We ran RPBE on Si impurity at the (10-13) symmetric tilt boundary with [1-210] tilt axis in hexagonal close-packed Ru (one solute atom per 0.67 nm²) (remark: only its sign in r2SCAN was checked against measurements) and found that its solute-induced change in the work of separation per solute atom in the Rice-Wang model, lowest-energy site on either fracture surface (negative = embrittling) is -0.78 eV.
When Sb at the Σ5 (210)[001] symmetric tilt grain boundary in fcc Cu (one solute atom per 0.86 nm²) is calculated with r²SCAN (remark: only its sign was checked against measurements), the solute-induced change in the work of separation per solute atom in the Rice-Wang model, solute staying where cleavage leaves it (negative = embrittling) is -1.43 eV and the solute-induced change in work of separation, without solute migration to a more stable surface site is -0.27 J/m2.
We ran r²SCAN on H at the coherent interface of Ir(111) with Ru(0001) (one solute atom per 0.77 nm², matched at 1:1 surface cells, rotated by 0°, Ru strained by 0.5% and 0.5%) (remark: this method missed its lab check; an idealized interface, with no sites tried inside the Ru; the conductor would break within itself first) and found that its Rice-Wang embrittlement energy per solute atom, signed negative for embrittlers and positive for cohesion enhancers, solute ending up on the Ir fracture surface is -1.25 eV and its solute-induced change in work of separation, with the solute on the Ir side after fracture is -0.26 J/m2.
We ran GGA-PBEsol on Ru at the Ir(111)/TiN(111) coincidence interface with Ti-terminated TiN (one solute atom per 1.02 nm², matched at 16:13 surface cells, rotated by 13.9°, TiN strained by 0.8% and 0.8%) (remark: the same calculation in r2SCAN missed its lab check; an idealized interface, with no sites tried inside the TiN; the conductor would break within itself first) and found that its free-surface minus interface segregation energy per solute atom (Rice-Wang, negative = embrittling), with the solute on the TiN fracture surface is 0.62 eV.
When Ru at the Mo(001)/TiN(001) coincidence interface (one solute atom per 0.79 nm², matched at 8:9 surface cells, rotated by 45°, TiN strained by -0.7% and -0.7%) is calculated with r²SCAN (remark: this method missed its lab check; an idealized interface, with no sites tried inside the TiN), the Rice-Wang embrittlement energy per solute atom, signed negative for embrittlers and positive for cohesion enhancers, solute ending up on the Mo fracture surface is 0.99 eV and the solute-induced change in work of separation, with the solute on the Mo side after fracture is 0.20 J/m2.
When S substituting for Al at the coincidence interface of RuAl(110) with N-terminated TiN(111) (one solute atom per 1.64 nm², matched at 13:21 surface cells, rotated by 11.3°, TiN strained by 1.7% and -1.2%) is calculated with RPBE (remark: the same calculation in r2SCAN missed its lab check; an idealized interface, with no sites tried inside the TiN), the free-surface minus interface segregation energy per solute atom (Rice-Wang, negative = embrittling), with the solute on the RuAl fracture surface is -0.99 eV.
When oxygen at the coincidence-lattice interface between the (111) face of Cu and the (0001) face of Ru (one solute atom per 0.72 nm², matched at 13:12 surface cells, rotated by 16.1°, Ru strained by -2.7% and -2.7%) is calculated with GGA-PBEsol (remark: the same calculation in r2SCAN missed its lab check; an idealized interface, with no sites tried inside the Ru; the conductor would break within itself first), the Rice-Wang embrittlement energy per solute atom, signed negative for embrittlers and positive for cohesion enhancers, solute ending up on the Cu fracture surface is -1.10 eV.
We ran GGA-PBEsol on Cl substituting for Ni at the Σ5 (210)[001] symmetric tilt grain boundary in fluorite NiSi2 (one solute atom per 1.30 nm²) (remark: not checked against measurements; a lower, rearranged form isn't counted; the cut leaves faces that lie above the crystal's plain ones) and found that its solute-induced change in the work of separation per solute atom in the Rice-Wang model, lowest-energy site on either fracture surface (negative = embrittling) is -2.88 eV.